* a regular Si-Si bond near the interface of SiO2 on Si0.5Ge0.5(001) strained to Si, 1.6 Å into the Si0.5Ge0.5 from interface 1, total charge 0, reaction: Si-Si + HF → Si-F + H-Si: HISS + transition-state theory with a kT/h prefactor (remark: one path at one site in one model; not checked against measurements) log10 of the zero-point-corrected forward rate per second (at 125 °C) -13.3, log10 of the zero-point-corrected forward rate per second (at 400 °C) -2.3
* reaction Ru(dmbd)(CO)2* → Ru(CO)2* + dmbd* on Ru(0001), dmbd: 2,3-dimethylbutadiene: optB88-vdW//rev-vdW-DF2 (remark: the same calculation in rev-vdW-DF2 missed its lab check; an earlier saddle may be higher; only an estimate, as no saddle converged) activation barrier from the adsorbed reactant 1.17 eV
* amorphous indium gallium zinc oxide with an atomic ratio of In:Ga:Zn = 1:1:2, O atom (neighbours Ga at 1.89 Å (which has 4 O), Zn at 2.07 Å (5 O), In at 2.21 Å (6 O), In at 2.34 Å (4 O); 3.55 Å from the defect) at an O vacancy holding one H (charge 0; as H on metal; the missing O was bonded to 1 In and 3 Zn; nearest metals Zn at 1.7 Å, In at 1.9 Å, Zn at 2.1 Å, Zn at 2.6 Å and Zn at 3.5 Å): LAK on r2SCAN geometries (remark: a learned potential made the glass; it may ionize in a larger cell; this form is never the stable one in HSE06) net s spin on the atom (in its PAW sphere) 0.009 electrons, net p spin on the atom (in its PAW sphere) 0.056 electrons
* Cu(acac)2 adsorbed on hydroxylated α-Al2O3(0001), with 15.3 bridging OH per nm², molecularly adsorbed at 0.73 per nm²: ωB97M-V//r2SCAN+rVV10 (remark: not checked against measurements) adsorption energy (negative if bound) -2.05 eV
* two-atom system of uncharged Ge and Bi in free space, lowest state found, impact parameter b = 0, vs. Ecm: scalar-relativistic CCSD(T) (remark: not checked against measurements) distance of closest approach (at 300 eV) 0.941 Å
* GaN(10-10), with one F on each top Ga and one H on each top N, band of the Ga-F stretch of F bonded to Ga (6 modes per cell), 1.0 nm² cell: r2SCAN+rVV10 harmonic wavenumber (intensity-weighted mean) 663 cm-1, harmonic wavenumber with D in place of H 661 cm-1
* two-atom system of uncharged Ne and Mn in free space, lowest electronic state found, relative to the separated-atom limit: scalar-relativistic Hartree-Fock (remark: not checked against measurements) interaction energy (0.4 Å apart) 1025.5 eV, interaction energy (0.45 Å apart) 718.4 eV, interaction energy (0.5 Å apart) 513.8 eV, interaction energy (0.6 Å apart) 282.5 eV, interaction energy (0.7 Å apart) 171.2 eV, interaction energy (0.8 Å apart) 112.9 eV
* zinc blende GaAs (space group #216), N_i defect, defect charge -1, concentration 1e20 cm⁻³, carrier-phonon scattering not included: r2SCAN + T-matrix and Boltzmann transport (remark: this method missed its lab check on dopants that give free carriers; the defect's scattering is probably a little low; rough, as an atom is too loosely held to be harmonic) lattice thermal conductivity at 300 K (with only the defect's force-constant change, as if it had no mass) 18.5 W/(m K)
* β-Ga2O3 (space group C2/m) doped with 3.2×10²¹ cm⁻³ W (8.33% substitution on the Ga sublattice), periodically repeated neutral dopants, site with 6 O neighbors and point symmetry m, r2SCAN lattice constants of the pristine host, no SOC: DFT-r2SCAN (remark: not checked against measurements; dopant states pin the Fermi level, so the carrier count is an estimate) mean energy of the minority-spin W d level in the conduction band (above the valence band edge) 6.02 eV, bottom of the minority-spin W d level in the conduction band (above the valence band edge) 5.57 eV, top of the minority-spin W d level in the conduction band (above the valence band edge) 6.51 eV, filling of the minority-spin W d level in the conduction band 0.0 %, share on W of the minority-spin W d level in the conduction band 65 %
* gas-phase dissociative ionization e⁻ + Zn(NEtMe)2 → Zn(NEtMe) + NEtMe⁺ (rearranged) + 2 e⁻: r2SCAN-D4//ωB97X-D3(BJ) (remark: not checked against measurements) thermochemical threshold energy at 0 K 8.20 eV
* amorphous indium gallium zinc oxide with an atomic ratio of In:Ga:Zn = 4:2:3, O atom (bonded to 2 In and 2 Zn; 2.30 Å from the defect) at interstitial H (charge +1; as a hydroxyl; nearest metals Zn at 2.3 Å, Zn at 2.6 Å, Zn at 2.7 Å, In at 2.8 Å and In at 2.8 Å): DFT-r2SCAN (remark: such values missed their lab check; a learned potential made the glass) quadrupole coupling C_Q of ¹⁷O 3.07 MHz, field-gradient asymmetry η 0.80
* gaseous CF3, name: trifluoromethyl radical: r2SCAN-D4//ωB97X-D3(BJ) adiabatic ionization energy 9.12 eV
* amorphous In-Zn-O with In:Zn = 1:3, O atom (neighbours Zn at 1.96 Å (which has 4 O), Zn at 1.97 Å (4 O), Zn at 2.04 Å (4 O), In at 2.10 Å (6 O)), undefected host, quenched structure no. 3, broadening width 1 eV, energies corrected to reproduce the experimental peak in ZnO: r2SCAN with a full core hole (remark: not checked against measurements; a learned potential made the glass) peak cross-section of the O K-edge absorption (1st of 3 peaks) 0.88 Mb, peak cross-section of the O K-edge absorption (2nd of 3 peaks) 0.85 Mb, peak cross-section of the O K-edge absorption (3rd of 3 peaks) 0.32 Mb
* gas-phase reaction ZnCl(OMe) → ZnCl + OMe: a collision-limit estimate on PBE0-D3(BJ) (remark: not checked against measurements) log10 of an upper bound on the high-pressure rate constant in s⁻¹ (200 °C) -17.1, log10 of an upper bound on the high-pressure rate constant in s⁻¹ (300 °C) -11.0, log10 of an upper bound on the high-pressure rate constant in s⁻¹ (400 °C) -6.7
* Si(001)-2x1:Cl, reaction PH3(g) + Cl* → PH2* + HCl(g) (exchange with a surface group; the two bonds swap partners) at a surface Ge atom next to Ge, 2.36 nm² surface cell: transition-state theory on ωB97M-V//r2SCAN+rVV10 (remark: not checked against measurements) log10 of the rate of crossing the barrier in s⁻¹ (from the gas at 1 Torr, per free site, 400 °C) -2.8, log10 of the rate of crossing the barrier in s⁻¹ (from the gas at 1 Torr, per free site, 600 °C) -1.6, log10 of the rate of crossing the barrier in s⁻¹ (from the gas at 1 Torr, per free site, 800 °C) -0.7, log10 of the rate of crossing the barrier in s⁻¹ (from the gas at 1 Torr, per free site, 1000 °C) -0.1
* NbSi2 (space group #180), freestanding 0.65-nm-diameter nanowire oriented along the [0001] direction, 15 atoms per unit cell, composition Nb5Si10: DFT-r2SCAN (remark: this method missed its lab check on elements' work functions; partly reconstructed from the ideal cut) work function 4.55 eV
* anatase TiO2 with 1 La for Ti and 1 F for O in 8 formula units, lowest arrangement found, stress-free, space group Cm, the ideal anatase cell's axes a ≤ b, single domain at 0 K and fixed strain: r2SCAN+rVV10 with its own Born charges and ε∞ (remark: this method missed its lab check; a very soft mode makes the permittivity uncertain along one axis; functionals give different space groups; the cell is polar, so this may be a frozen ferroelectric's response) static permittivity along a 32.8, static permittivity along b 168, static permittivity along c 26.0
* LuNiAl (space group P-62m), r2SCAN structure: LAK + Boltzmann transport with a constant mean free path (remark: the same calculation in r2SCAN missed its lab check; so anisotropic that a polycrystal's value can lie far from the mean) apparent carrier density from the size of the mean Hall coefficient at 295 K 17.8 ×10²² cm⁻³, Hall mobility at 295 K per nm of mean free path 0.302 cm²/(V s)
* one Ag atom on a perfect, vacancy-free 1H-WS2 ML sheet (freestanding): rev-vdW-DF2 on r2SCAN+rVV10 geometries (remark: not checked against measurements) barrier to pass through the sheet from where it lands 7.40 eV
* RhSi (space group P213), free-standing 1.07 nm diameter [110] nanowire, 46 atoms per repeat, as Rh23Si23, 300 K, current along the wire: RPBE on rescaled r2SCAN geometries (remark: not checked against measurements) ballistic conductance (Fermi level shifted by -0.2 eV) 0.952 G₀, ballistic conductance (Fermi level shifted by -0.1 eV) 1.22 G₀, ballistic conductance (Fermi level shifted by +0.1 eV) 1.51 G₀, ballistic conductance (Fermi level shifted by +0.2 eV) 1.22 G₀
* Al3Sc (space group #221), Ag_Sc defect, rich conditions defined by equilibrium with the elemental solids or by vacancy formation energies falling to zero, other intermetallic or compound phases disregarded: optB86b-vdW on r2SCAN geometries (remark: not checked against measurements) solution energy (Al-rich, Ag from bulk Ag) 0.91 eV, solution energy (Sc-rich, Ag from bulk Ag) 2.82 eV
* Ge dangling bond (backed by three Ge) with added H near the interface of nitrided GeO2 on Ge(001), at a depth of 0.9 Å in the Ge from interface 2: DFT-r2SCAN (remark: one site in one model; a lower structure may be missing; not checked against measurements) binding energy (positive if bound) relative to interstitial H 7.2 Å into the Ge (Fermi level at the VBM of Ge) 1.78 eV, binding energy (positive if bound) relative to interstitial H 7.2 Å into the Ge (Fermi level at mid-gap of Ge) 1.78 eV, binding energy (positive if bound) relative to interstitial H 7.2 Å into the Ge (Fermi level at the CBM of Ge) 1.60 eV
* hydroxylated monoclinic ZrO2(-111), with 4.5 bridging OH per nm², carrying the product of O-H* + RuO4 → O-RuO3(OH)*, reaction RuO3(OH)* + H2 → (RuO3(OH)·H2)* (with its H-H bond parted), 1.33 nm² slab cell, gas phase at 10 Pa: transition-state theory on rev-vdW-DF2//r2SCAN+rVV10 (remark: not checked against measurements) Arrhenius activation energy of the reaction from the adsorbed state (250 °C) 0.10 eV, log10 of the rate constant of the reaction from the adsorbed state in s⁻¹ (250 °C) 10.3, log10 of the reverse rate constant in s⁻¹ (250 °C) -12.9, log10 of the reaction probability per collision (250 °C) -3.4
* amorphous In-Zn-O with In:Zn = 5:1, In atom (bonded to 5 O; 3.03 Å from the defect) at an O vacancy holding two H (charge +2; as one H on metal and a hydroxyl; the missing O was bonded to 4 In and 1 Zn; nearest metals Zn at 2.0 Å, In at 2.3 Å, In at 2.6 Å, In at 2.7 Å and In at 2.8 Å): DFT-r2SCAN (remark: not checked against measurements; a learned potential made the glass; without the cell's charged background, about 0.2 eV higher per unit of positive charge; with the core hole its sign may differ) initial-state In 1s binding-energy shift (relative to its element's mean in the defect-free film) 0.54 eV, initial-state In 1s binding-energy shift (relative to the same atom without the defect) 0.13 eV